AlZn5Sc2 [Amm2, orthorhombic] by DFT-r2SCAN => scandium 3d occupation number per atom 2.4, centroid of the occupied Sc 3d PDOS (EF = 0) -1.68 eV, zinc 3d occupation number per atom 9.9, centroid of the occupied Zn 3d PDOS (EF = 0) -7.53 eV, aluminum 3p occupation number per atom 3.1, centroid of the occupied Al 3p PDOS (EF = 0) -3.34 eV
FeBeSi [Fdd2] by DFT-r2SCAN => iron 3d occupation number per atom 7.1, occupied Fe 3d band center relative to the valence band maximum -1.56 eV, silicon 3p occupation number per atom 2.6, occupied Si 3p band center relative to the valence band maximum -4.51 eV
SnZn4Ni15 [P4/mmm, tetragonal] by DFT-r2SCAN => nickel 3d occupation number per atom 8.9, centroid of the occupied Ni 3d PDOS (EF = 0) -1.87 eV, zinc 3d occupation number per atom 10, centroid of the occupied Zn 3d PDOS (EF = 0) -7.24 eV, tin 5s occupation number per atom 1.5, centroid of the occupied Sn 5s PDOS (EF = 0) -8.67 eV
CaTiSnP3O12 [R3c, rhombohedral] by r2SCAN+U => phosphorus 3p occupation number per atom 1.0, occupied P 3p band center relative to the valence band maximum -7.65 eV, oxygen 2p occupation number per atom 5.0, occupied O 2p band center relative to the valence band maximum -5.37 eV
TlAgBa4I2 [P2/m, monoclinic] by r2SCAN+rVV10 => thallium 6p occupation number per atom 3.4, centroid of the occupied Tl 6p PDOS (EF = 0) -0.55 eV, iodine 5p occupation number per atom 5.7, centroid of the occupied I 5p PDOS (EF = 0) -4.99 eV
Mn5Mg4Te3O18 [C2/c, monoclinic] by r2SCAN+U => oxygen 2p occupation number per atom 5.2, occupied O 2p band center relative to the valence band maximum -3.85 eV
OsK3Br2F6 [C2/m, monoclinic] by DFT-r2SCAN => fluorine 2p occupation number per atom 5.5, occupied F 2p band center relative to the valence band maximum -4.82 eV
TiPt2Zn2 [C2/m] by DFT-r2SCAN => titanium 3d occupation number per atom 3.0, centroid of the occupied Ti 3d PDOS (EF = 0) -2.85 eV, platinum 5d occupation number per atom 9.1, centroid of the occupied Pt 5d PDOS (EF = 0) -4.11 eV, zinc 3d occupation number per atom 10, centroid of the occupied Zn 3d PDOS (EF = 0) -7.94 eV
AuTeCl7 [P-1, triclinic] by r2SCAN+rVV10 => gold 5d occupation number per atom 9.0, occupied Au 5d band center relative to the valence band maximum -3.87 eV, tellurium 5s occupation number per atom 1.9, occupied Te 5s band center relative to the valence band maximum -11.06 eV, tellurium 5p occupation number per atom 2.7, chlorine 3p occupation number per atom 5.3
ZnFeF5 [P-1] by r2SCAN+U => zinc 3d occupation number per atom 9.9, occupied Zn 3d band center relative to the valence band maximum -3.22 eV, iron 3d occupation number per atom 5.5, occupied Fe 3d band center relative to the valence band maximum -5.60 eV, fluorine 2p occupation number per atom 5.7, occupied F 2p band center relative to the valence band maximum -2.80 eV
tetragonal AgI [P4/nmm, tetragonal] by r2SCAN+rVV10 => silver 4d occupation number per atom 9.9, occupied Ag 4d band center relative to the valence band maximum -3.45 eV, iodine 5p occupation number per atom 5.4, occupied I 5p band center relative to the valence band maximum -2.48 eV
Al2Zn3Y3 [Cmcm, orthorhombic] by DFT-r2SCAN => yttrium 4d occupation number per atom 2.3, centroid of the occupied Y 4d PDOS (EF = 0) -1.73 eV, zinc 3d occupation number per atom 9.9, centroid of the occupied Zn 3d PDOS (EF = 0) -7.29 eV, aluminum 3p occupation number per atom 2.9, centroid of the occupied Al 3p PDOS (EF = 0) -2.30 eV
BiInRh2Nb2 [I-42d, tetragonal] by DFT-r2SCAN => niobium 4d occupation number per atom 4.1, occupied Nb 4d band center relative to the valence band maximum -2.06 eV, rhodium 4d occupation number per atom 8.3, occupied Rh 4d band center relative to the valence band maximum -2.99 eV, indium 5s occupation number per atom 1.1, occupied In 5s band center relative to the valence band maximum -5.90 eV
AlVPt2 [P4/mmm, tetragonal] by DFT-r2SCAN => platinum 5d occupation number per atom 9.0, centroid of the occupied Pt 5d PDOS (EF = 0) -4.55 eV, vanadium 3d occupation number per atom 3.8, centroid of the occupied V 3d PDOS (EF = 0) -1.74 eV, aluminum 3p occupation number per atom 2.3, centroid of the occupied Al 3p PDOS (EF = 0) -5.53 eV
Bi2NiLa [P4/nmm, tetragonal] by r2SCAN+rVV10 => lanthanum 5d occupation number per atom 2.2, lanthanum 4f occupation number per atom 0.2, centroid of the occupied La 4f PDOS (EF = 0) -1.54 eV, nickel 3d occupation number per atom 9.0, centroid of the occupied Ni 3d PDOS (EF = 0) -1.51 eV, bismuth 6s occupation number per atom 1.7
IrLa2Si [Amm2, orthorhombic] by DFT-r2SCAN => lanthanum 5d occupation number per atom 2.1, centroid of the occupied La 5d PDOS (EF = 0) -2.11 eV, lanthanum 4f occupation number per atom 0.2, centroid of the occupied La 4f PDOS (EF = 0) -1.58 eV, iridium 5d occupation number per atom 8.0, centroid of the occupied Ir 5d PDOS (EF = 0) -2.60 eV
GaRhNiNb [I-4m2, tetragonal] by DFT-r2SCAN => gallium 4s occupation number per atom 1.1, centroid of the occupied Ga 4s PDOS (EF = 0) -7.74 eV, gallium 4p occupation number per atom 2.5, centroid of the occupied Ga 4p PDOS (EF = 0) -3.73 eV
AlMnLa3Se7 [P6_3, hexagonal] by r2SCAN+rVV10 => selenium 4p occupation number per atom 4.7, occupied Se 4p band center relative to the valence band maximum -2.28 eV
Ti3C [Immm] by DFT-r2SCAN => titanium 3d occupation number per atom 2.8, centroid of the occupied Ti 3d PDOS (EF = 0) -1.54 eV, carbon 2p occupation number per atom 3.4, centroid of the occupied C 2p PDOS (EF = 0) -3.55 eV
GaIn3N4 [Cm, monoclinic] by DFT-r2SCAN => indium 5s occupation number per atom 0.8, occupied In 5s band center relative to the valence band maximum -5.75 eV, indium 5p occupation number per atom 1.0, occupied In 5p band center relative to the valence band maximum -3.13 eV, gallium 4s occupation number per atom 0.8, occupied Ga 4s band center relative to the valence band maximum -6.99 eV
SrNiTiS3 [P21/m] by DFT-r2SCAN => nickel 3d occupation number per atom 8.9, occupied Ni 3d band center relative to the valence band maximum -1.95 eV, titanium 3d occupation number per atom 2.7, occupied Ti 3d band center relative to the valence band maximum -3.19 eV, sulfur 3p occupation number per atom 4.9, occupied S 3p band center relative to the valence band maximum -4.37 eV
SrMg2Sb2 [P-3m1] by r2SCAN+rVV10 => antimony 5s occupation number per atom 1.8, occupied Sb 5s band center relative to the valence band maximum -8.77 eV, antimony 5p occupation number per atom 5.0, occupied Sb 5p band center relative to the valence band maximum -1.82 eV
Cs2(N3)Cl [P4/mbm] by r2SCAN+rVV10 => cesium 5p occupation number per atom 6.0, occupied Cs 5p band center relative to the valence band maximum -7.30 eV, nitrogen 2p occupation number per atom 3.3, occupied N 2p band center relative to the valence band maximum -3.99 eV, chlorine 3p occupation number per atom 5.8, occupied Cl 3p band center relative to the valence band maximum -1.69 eV
open-framework Si (Si24) by DFT-r2SCAN => silicon 3p occupation number per atom 2.8, occupied Si 3p band center relative to the valence band maximum -3.38 eV